Simulation summary

a-SiO2 with a surface OH coverage of 4.1 per nm², butanoic acid adsorbed, 1.45 nm² periodic slab model / transition-state theory on optB88-vdW//r2SCAN+rVV10 (remark: not checked against measurements; one patch of a glass that a learned potential made; the slab has a lower form) / Arrhenius E_des for intact molecular desorption at 250 °C: 1.39 eV / log10[k_des,mol (s⁻¹)] at 150 °C: 2.1 / log10[k_des,mol (s⁻¹)] at 250 °C: 5.2 / log10[k_des,mol (s⁻¹)] at 350 °C: 7.4 / log10[k_des,mol (s⁻¹)] at 450 °C: 8.9
amorphous Si3N4 with 4.3 NH2 and 4.3 NH per nm², MoO2Cl2 adsorbed on a full inhibitor layer of benzotriazole (bound by benzotriazole + NH2* → C6H4N3* + NH3; 3.4 per nm²), less one molecule per cell,, 1.16 nm² cell / transition-state theory on r2SCAN+rVV10 (remark: not checked against measurements; one patch of a glass that a learned potential made; the slab has a lower form; with estimated vibrations) / Arrhenius E_des for intact molecular desorption at 400 °C: 1.06 eV / log10 of the frequency factor for molecular desorption in s⁻¹ at 400 °C: 17.3 / log10[k_des,mol (s⁻¹)] at 250 °C: 7.1 / log10[k_des,mol (s⁻¹)] at 400 °C: 9.4 / log10[k_des,mol (s⁻¹)] at 550 °C: 10.8
a-HfO2 with a surface OH coverage of 6.7 per nm², (cyclopentadienyl)tris(dimethylamido)hafnium adsorbed on a full inhibitor layer of ethanethiol (bound by EtSH + OH* → C2H5S* + H2O; 3.3 per nm²), less one molecule per cell,, 1.19 nm² periodic slab model / transition-state theory on ωB97M-V//r2SCAN+rVV10 (remark: not checked against measurements; one patch of a glass that a learned potential made; with estimated vibrations) / Arrhenius E_des for intact molecular desorption at 250 °C: 1.29 eV / log10[k_des,mol (s⁻¹)] at 150 °C: 3.8 / log10[k_des,mol (s⁻¹)] at 250 °C: 6.7 / log10[k_des,mol (s⁻¹)] at 350 °C: 8.7
W (110), bare, bis(ethylbenzene)molybdenum adsorbed on a full inhibitor layer of pyridine (bound by pyridine → C5H4N* + ½ H2; 4.7 per nm²), 1.48 nm² periodic slab model / transition-state theory on r2SCAN+rVV10 (remark: not checked against measurements; a structure isn't fully relaxed; with estimated vibrations) / Arrhenius E_des for intact molecular desorption at 250 °C: 0.67 eV / log10 of the frequency factor for molecular desorption in s⁻¹ at 250 °C: 18.4 / log10[k_des,mol (s⁻¹)] at 150 °C: 10.5 / log10[k_des,mol (s⁻¹)] at 250 °C: 12.0 / log10[k_des,mol (s⁻¹)] at 350 °C: 13.1
amorphous Al2O3 with 7.2 OH per nm², trimethylaluminium adsorbed on a full inhibitor layer of acetic acid (bound by AcOH + OH* → C2H3O2* + H2O; 5.4 per nm²), 1.11 nm² cell / transition-state theory on HSE06-D3(BJ)//r2SCAN+rVV10 (remark: not checked against measurements; one patch of a glass that a learned potential made; the reference layer relaxed to a lower form; the slab has a lower form; with estimated vibrations) / Arrhenius E_des for intact molecular desorption at 250 °C: 1.25 eV / log10[k_des,mol (s⁻¹)] at 150 °C: 4.1 / log10[k_des,mol (s⁻¹)] at 250 °C: 7.0 / log10[k_des,mol (s⁻¹)] at 350 °C: 8.9
pristine (100) surface of TiN, W(CO)6 adsorbed on a full inhibitor layer of butanethiol (bound by BuSH → C4H9S* + ½ H2; 5.6 per nm²), less one molecule per cell,, 1.78 nm² periodic slab model / transition-state theory on r2SCAN+rVV10 (remark: not checked against measurements; a structure isn't fully relaxed; the reference layer relaxed to a lower form; with estimated vibrations) / Arrhenius E_des for intact molecular desorption at 250 °C: 0.37 eV / log10 of the frequency factor for molecular desorption in s⁻¹ at 250 °C: 16.5 / log10[k_des,mol (s⁻¹)] at 150 °C: 12.2 / log10[k_des,mol (s⁻¹)] at 250 °C: 13.0
Ru (0001), bare, TiCl4 adsorbed on a full inhibitor layer of bis(dimethylamino)dimethylsilane (bound by SiMe2(NMe2)2 → SiC6H17N2* + ½ H2; 1.9 per nm²), less one molecule per cell,, 1.57 nm² periodic slab model / transition-state theory on optB88-vdW//r2SCAN+rVV10 (remark: not checked against measurements; with estimated vibrations) / Arrhenius E_des for intact molecular desorption at 250 °C: 3.00 eV / log10[k_des,mol (s⁻¹)] at 150 °C: -18.2 / log10[k_des,mol (s⁻¹)] at 250 °C: -11.3 / log10[k_des,mol (s⁻¹)] at 350 °C: -6.7
Cu (111), bare, ethanethiol adsorbed, 0.88 nm² periodic slab model / transition-state theory on optB88-vdW//r2SCAN+rVV10 (remark: not checked against measurements) / Arrhenius E_des for intact molecular desorption at 250 °C: 0.69 eV / log10[k_des,mol (s⁻¹)] at 150 °C: 8.1 / log10[k_des,mol (s⁻¹)] at 250 °C: 9.7 / log10[k_des,mol (s⁻¹)] at 350 °C: 10.7 / log10[k_des,mol (s⁻¹)] at 450 °C: 11.5
Mo (110), bare, bis(ethylbenzene)molybdenum adsorbed on a full inhibitor layer of trimethoxy(propyl)silane (bound by Si(nPr)(OMe)3 → SiC5H13O2* + CH2O* + ½ H2; 2.0 per nm²), less one molecule per cell,, 1.54 nm² periodic slab model / transition-state theory on optB88-vdW//r2SCAN+rVV10 (remark: not checked against measurements; with estimated vibrations) / Arrhenius E_des for intact molecular desorption at 250 °C: 1.48 eV / log10[k_des,mol (s⁻¹)] at 150 °C: 1.4 / log10[k_des,mol (s⁻¹)] at 250 °C: 4.8 / log10[k_des,mol (s⁻¹)] at 350 °C: 7.1